Simulation summary

rev-vdW-DF2 run on reaction H2* → 2 H* on Si-terminated C54-TiSi2(111) precovered with 17.6 H per nm², surface cell area 1.36 nm² (remark: the layer has a lower arrangement that the search missed; the barrier may be too high, as the path starts above the reactants' lowest state; the surface itself rearranges; the layer rearranges into a higher form than its reference, and a lower one may exist; the search may have missed a lower arrangement of the layer; may include a further rebuilding of the surface; DFT didn't follow the whole path) finished: H···H distance in the TS, breaking bond = 0.76 Å, magnitude of the TS imaginary frequency with the slab atoms held fixed = 174 cm^-1, net Bader charge of the adsorbate at the transition state = -0.02 e, ZPE correction to Ea,fwd = 0.02 eV
detailed balance with unit sticking on r2SCAN+rVV10//rev-vdW-DF2 run on CH₄ on the Al-terminated (10-11) surface of Ni₂Al₃ (remark: the same calculation in rev-vdW-DF2 missed its lab check on binding energies) finished: log10 k_des (s⁻¹) at 200 °C = 11.1, log10 k_des (s⁻¹) at 300 °C = 11.1, log10 k_des (s⁻¹) at 400 °C = 11.2
RPBE//rev-vdW-DF2 run on MoBr/MoSi₂(110) (tetragonal phase, Mo/Si-terminated) (remark: the same calculation in rev-vdW-DF2 missed its lab check) finished: reaction energy of formation from solid molybdenum, gaseous HBr and gaseous H₂ = -0.24 eV
ωB97X-D3(BJ) run on gas-phase conversion of VOCl₃ to VO(HCOO)Cl₂ via protonolysis by HCOOH with release of HCl finished: new H–Cl bond length in the second product = 1.28 Å, BO_Mayer(H–Cl) of the new bond in product 2 = 0.99
harmonic transition-state theory on r2SCAN+rVV10//rev-vdW-DF2 run on reaction AlHBr₂* → AlHBr* + Br* on Al-terminated D023-ZrAl₃(110) (remark: the same calculation in rev-vdW-DF2 missed its lab check on barriers) finished: log10 k_fwd (s⁻¹) at 200 °C = 9.6, log10 k_fwd (s⁻¹) at 300 °C = 10.1, log10 k_fwd (s⁻¹) at 400 °C = 10.5, common logarithm of the rate constant of the back reaction in s⁻¹ per site, at 300 °C and unit coverages = 11.4, log10 of the reactive sticking probability at 300 °C = 0.0
r2SCAN+rVV10 run on ZrO₂ in non-crystalline form, reaction Zr-O + CH3OH → Zr-OCH3 + H-O of one molecule with one Zr-O bond, prior to adsorption, one representative bond of length 2.05 Å between the Zr to be attacked (bound to 6 O) and the leaving O (bound to 3 Zr, at 99° and 125° to the bond) (remark: a learned potential made the glass) finished: QTAIM charge of the attacked Zr center = 2.68 e, Bader charge of the leaving oxygen = -1.32 e
r2SCAN+rVV10 run on fluorinated (001)-oriented m-HfO₂ slab with 7.6 bridge-bonded F atoms per nm², F atom (bonded to C, and to Hf of the surface) of intact adsorbed CF4, θ = 0.95 nm⁻² (remark: one of several forms of this termination; the surface is metastable, as it has a lower form) finished: F-C bond distance = 1.36 Å, interatomic distance of the F-Hf bond (adsorbate to substrate) = 2.55 Å, height relative to the topmost heavy atom of the surface before adsorption = 1.2 Å
r2SCAN+rVV10 run on OH-terminated amorphous Al₂O₃ (7.2 OH nm⁻²), band of the O-H stretch of weakly hydrogen-bonded OH bonded to Al (one mode per cell) at the reacting site after the step O-H* + HfCl4 → O-HfCl3* + HCl, cell area 1.1 nm² (remark: one small patch, and a learned potential made the glass; other bonds also changed, which the equation doesn't show; the product may have lower forms) finished: d_avg of the bonds involved in the stretching mode = 0.959 Å, longitudinal interatomic force constant (Cartesian IFC) of the bond = 51.0 eV/Å², HB length (H...O) = 2.32 Å